rev-vdW-DF2 gives OSiO adsorbed on θ-CuAl₂(001) with Al termination (remark: the surface itself rearranges) a smallest bond length between O of the adsorbate and Al of the surface of 1.87 Å, a smallest bond length between Si of the adsorbate and Al of the surface of 2.58 Å and an oxygen–silicon bond length in the adsorbate of 1.77 Å.

r2SCAN+rVV10 predicts that a surface Si atom (bonded to 3 Si, and to Cl of the adsorbate; 0.4 Å below the adsorbate-free surface's top heavy atom) beside intact adsorbed Si2Cl6 on p(2×2) asymmetric-dimer reconstruction of clean Si(100) (coverage = 0.85/nm2) (remark: at best metastable, as a reacted form is lower) has a shortest Si–Si bond of 2.35 Å, a maximum Si–Si bond length of 2.40 Å and a silicon–chlorine bond distance to the adsorbate of 2.24 Å.

RPBE ΔSCF on r2SCAN+rVV10 geometries gives a surface W atom (bonded to 10 W, and to F of the adsorbate; level with the adsorbate-free surface's top heavy atom; one of 5 alike) beside reacted SF6 (split into FS (on W) and 5 × F (on W)) on uncovered (110) face of tungsten (coverage = 0.88/nm2) (remark: its lab check passed, but had no case like this; other products may be lower) a W 4f7/2 BE (vs. E_F, one-point calibration to experiment) of 31.34 eV and a binding energy offset of the tungsten 4f7/2 photoemission peak from the substrate's own peak of -0.05 eV.

r²SCAN gives substitutional Cl on Al sites at the Al₃Sc(111)/O-terminated α-quartz SiO₂(0001) coincidence interface (most compressed Al site substituted (one solute per 0.87 nm²), 3:4 commensurate cells, misorientation 30°, SiO₂ strains 1.7% and 1.7%) (remark: not checked against measurements; an idealized interface, with no sites tried inside the SiO2; the partner has distorted; a lower structure may exist; the solute relaxes over 1 Å off that site) a segregation energy from substitutional solution in the Al₃Sc bulk (negative when the solute is bound) of -3.15 eV.

BEEF-vdW on rev-vdW-DF2 geometries gives an ordered monolayer of the carboxylic acid C3H6O2 (R-COOH → RCOO* + ½ H2, R = ethyl) on bare Co(0001) (3.81 molecules per nm², 1 per cell) (remark: not checked against measurements) a monolayer formation energy per molecule from the uncoated substrate and the vapor (negative values favorable) of -0.80 eV and a bare-substrate work function of 5.13 eV.

ωB97M-V//ωB97X-D3(BJ) predicts that the gas-phase dissociative ionization e⁻ + Si(iPr)F3 → Si(iPr)F2 + F⁺ + 2 e⁻ (remark: not checked against measurements) has a thermochemical onset at 0 K of 24.46 eV.

r²SCAN gives Sn replacing Al at the I_1 fault, (0001) plane, in aluminum nitride AlN (space group #186) (q = +1) a Bader charge on Sn at the site closest to the fault plane of 2.04 e, a shortest interatomic distance from Sn at the site adjacent to the fault plane (closest site) of 2.029 Å, a net atomic charge of Sn from Bader analysis, far from the fault of 2.06 e and a nearest-neighbor distance of Sn far from the fault of 2.029 Å.

B2GP-PLYP-D3(BJ)//ωB97X-D3(BJ) gives electron-attachment-induced dissociation of gaseous IrO into Ir⁻ and a neutral oxygen atom (remark: not checked against measurements; a ground state's spin is unsure) a thermochemical onset at 0 K of 3.30 eV.

ωB97X-D3(BJ) predicts that gaseous AsS⁺ (singlet, cation of: arsenic monosulfide) has a Hirshfeld charge q(As) of 0.74 e and a Hirshfeld charge q(S) of 0.26 e.

PBEsol + Boltzmann transport with a constant relaxation time predicts that α-Ti₂Be₁₇ (crystal structure from r2SCAN) (remark: the same calculation in r2SCAN missed its lab check on Hall coefficients for a constant mean free path) has a normal Hall coefficient at 295 K (low field along a, negative for n-type conduction) of 3.70 ×10⁻¹⁰ m³/C, an ordinary weak-field Hall coefficient at 295 K with the field along the c axis (negative for electron-like carriers) of 0.698 ×10⁻¹⁰ m³/C and a directionally averaged low-field Hall coefficient R_0 at T = 295 K of 2.70 ×10⁻¹⁰ m³/C.

HSE predicts that a Ni_Ge center in tetragonal GeO₂ (lowest-energy configuration for each charge state) (remark: not checked against measurements) has a change in defect formation energy at -1.5% volumetric strain under hydrostatic deformation, charge state 0 of -51 meV, a change in defect formation energy at +1.5% volumetric strain under hydrostatic deformation, charge state 0 of 48 meV, a formation energy at -2% (001) biaxial strain relative to the unstrained crystal, q = 0 of -102 meV, a formation energy at +2% (001) biaxial strain relative to the unstrained crystal, q = 0 of 96 meV, a change in defect formation energy at -1% strain under uniaxial stress along [100], charge state 0 of -14 meV and a change in defect formation energy at +1% strain under uniaxial stress along [100], charge state 0 of 13 meV.

a mean-field microkinetic model on optB88-vdW//rev-vdW-DF2 (worse than guessing on published processes) gives thermal atomic layer deposition of molybdenum on molybdenum (321) by alternating exposures to first Mo((CH₃)₃CN)2(N(CH₃)₂)2 and then O₃ (doses: 10 Pa for 2 s then 100 Pa for 10 s, with 5 s purges) (remark: this model missed its lab check; every site acts as a step edge in the model; the model has no sink for the precursor's carbon, so any that stays limits growth; saturation is unsure, as dense layers rebuild the surface; no growth of Mo, with solid MoO2 favoured; that may be false, as this functional puts deposition too far uphill) a net Mo GPC at 100 °C of 0.00 atoms/nm², a net Mo GPC at 200 °C of 0.00 atoms/nm² and a net Mo GPC at 300 °C of 0.00 atoms/nm².

HSE predicts that OH incorporated substitutionally on the sulfur sublattice of a free-standing GaS monolayer has a preferred charge state when the Fermi level lies at the middle of the band gap of 1 e, an upper limit of the stable charge-state range of 1 e and a most negative stable charge state of -1 e.

r²SCAN predicts that N on C's site next to O on C's site in C (space group Fd-3m) (in its lowest form at each charge) has a lowest eigenvalue of the elastic dipole tensor in charge state -1, with the Fermi level at the VBM (positive for lattice expansion) of -8.1 eV, an intermediate principal value of the elastic dipole tensor (positive = expansive) for charge state -1, Fermi level at the VBM of 18.9 eV and a maximum eigenvalue of the elastic dipole tensor P_ij for q = -1 and E_F = E_VBM (positive = expansive) of 27.3 eV.

DFT-LDA gives wurtzite GaN with Mg on 8.33% of the cation sites and Hf on 8.33% of the cation sites ((0001) film at -2% biaxial strain, one quasi-random Ga40Mg4Hf4N48 cell) (remark: not checked against measurements) an a lattice parameter of 3.139 Å and a c-axis lattice constant of 5.223 Å.

DD-PBE0 on HSE06 geometries predicts that a Nᵢ center in gallium nitride GaN (charge +2, spin 1/2, about C1 symmetry, nucleus: N with 4 Ga at 1.88 to 1.96 Å, 3.69 Å from the atom with the most spin) has a ¹⁴N Fermi contact hyperfine constant of 5.38 MHz, a ¹⁴N anisotropic hyperfine constant b (A∥ = a + 2b) of 1.46 MHz, a quadrupolar coupling constant C_Q for nitrogen-14 of 0.59 MHz and a Voronoi spin population of the atom of 0.026 electrons.

GGA-PBEsol predicts that wz-GaN with a cation-site Er concentration of 41.7% (zero pressure, one Ga₂₈Er₂₀N₄₈ SQS) (remark: not checked against measurements) has a static k value perpendicular to the c-axis at fixed strain of 11.88 and a clamped static relative permittivity along the c axis of 14.75.

PBE0-D3(BJ) gives the gas-phase reaction SiH3(OMe) → SiH2 + MeOH a magnitude of the imaginary vibrational frequency at the first-order saddle point of 1522 1/cm, a r‡(Si···H), breaking of 1.625 Å, a r‡(Si···O), breaking of 1.870 Å and a d(O-H) of the forming bond in the transition state of 1.258 Å.

r2SCAN with HSE06 band edges gives W on Al's site in Al7BN8 (space group Cm) (an ordered alloy, on the 4b site with 4 N neighbours at a mean 1.90 Å, in the growth that favours it most, with chemical potentials relative to the elements of 0 eV for W and -2.23 eV for Al) (remark: the host itself is unstable; the chemical potentials are unsure; an unsure finite-size correction; not checked against measurements) a charge-state +3 formation energy (E_F at the VB maximum) of -4.92 eV and a charge-state -3 formation energy (E_F at the VB maximum) of 17.54 eV.

LAK on r2SCAN geometries gives a Zn atom (neighbours O at 1.96, 1.98, 2.02 and 2.02 Å; nearest metal Zn at 3.08 Å; 4.09 Å from the defect) at an O vacancy holding one H (charge 0; as H on metal; the missing O was bonded to 2 In and 1 Ga; nearest metals Ga at 1.8 Å, In at 2.0 Å, In at 3.0 Å, Zn at 3.1 Å and In at 3.8 Å) in low-density amorphous InGaZnO₄ (4.75 g/cm³) (remark: not checked against measurements; a learned potential made the glass; the isotropic part lacks core polarization; this form is never the stable one in HSE06) a contact hyperfine coupling to the Zn-67 nucleus of 3.9 MHz, a principal ⁶⁷Zn HFCC (smallest in magnitude) of 2.2 MHz, a zinc-67 principal hyperfine parameter A of intermediate magnitude of 3.3 MHz and a ⁶⁷Zn hyperfine principal value (largest in magnitude) of 6.2 MHz.

PBE0-D3(BJ) predicts that gaseous [GaCl2(OiPr)]2 has an electric dipole moment of 0.01 D, an orbital energy of the HOMO of -8.95 eV, a theoretical HOMO–LUMO gap of 7.81 eV, a zero-point vibrational energy of 536.3 kJ/mol, a standard molar entropy at 298 K of 619 J/(mol K) and a harmonic IR peak position of the most intense band of 975 1/cm.

r²SCAN gives indium-doped Hf₀.₅Zr₀.₅O₂ in the polar Pca2_1 phase, In on 18.8% of cation sites with compensating V_O on 4.69% of O sites (zero external stress, one Hf₁₃Zr₁₃In₆O₆₁ SQS supercell, one domain, index 1 for the long axis and 3 for the polar axis, pointing along P relative to fluorite) (remark: not checked against measurements; the polar phase is strongly distorted; a more distorted form of the stress-free polar phase is lower) a piezoelectric charge coefficient (d33) of -0.3 pm/V, a piezoelectric charge coefficient (d31) of -1.0 pm/V, a piezoelectric charge coefficient (d32) of -1.8 pm/V, a piezoelectric charge coefficient (d15) of -1.0 pm/V, a piezoelectric charge coefficient (d24) of 7.7 pm/V and an effective piezoelectric coefficient d33,f of a clamped film along c of -1.27 pm/V.

r2SCAN+rVV10//rev-vdW-DF2 gives Ir(acac)(CO)₂(ads) on Ir(211) (acac: acetylacetonate) (remark: the same calculation in rev-vdW-DF2 missed its lab check on binding energies) a G_ads (harmonic), 10 Pa, 200 °C of -3.72 eV, a G_ads (harmonic), 10 Pa, 300 °C of -3.43 eV and a G_ads (harmonic), 10 Pa, 400 °C of -3.14 eV.

r2SCAN+rVV10//rev-vdW-DF2 gives CHCHCO(a) → CCHCO(a) + H(a) on the Rh(111) facet (remark: not checked against measurements; the slab's lower magnetic state isn't used) an energy change of the surface reaction, each species adsorbed on its own of -0.09 eV.